crystal, symmetry, system, functional, remark, result
Ti4N, "Cmmm, No. 65", "neutral V_Ti center (14-fold site), 30-site supercell, μ_Ti at the Ti-rich limit", DFT-r2SCAN, -, formation enthalpy 3.4 eV
Pt3SeS5, "Cm, No. 8", -, rev-vdW-DF2, doubtful, harmonic mean of the directional hole effective masses 0.539 m0
CaYCu2Ga4, Amm2, "(110) surface, 7.1 Å film", SevenNet-l3i5 (machine-learned potential), -, surface formation energy 1.0 J m-2
ScZrSi, "P4/nmm, No. 129", -, MACE-MPA-0 (machine-learned potential), -, G_VRH 47.61 GPa; modulus of elasticity (Hill average) 121.9 GPa; elastic modulus C11 132.3 GPa; elastic modulus C12 90.96 GPa; elastic modulus C13 52.30 GPa; elastic modulus C33 176.7 GPa
Sc3CoAl3Sn2, "P-62m, No. 189", -, MACE-MPA-0 (machine-learned potential), -, cell volume per atom 19 A^3/atom
Ag6ZnGa, "P4/mmm, No. 123", -, DFT-PBEsol, -, D(E) averaged from about 0.4 eV below to about 0.4 eV above E_F 0.291 states/eV per atom
MgRuNiAl, "F-43m, No. 216", "(110) face, 4.2 Å thick film", optB86b-vdW, -, D(E) averaged from about 0.2 eV below to about 0.2 eV above E_F 1.308 states/eV per atom
NiAgCu5, "I4mm, No. 107", -, DFT-HSE06, -, D(E) averaged from about 0.2 eV below to about 0.2 eV above E_F 0.275 states/eV per atom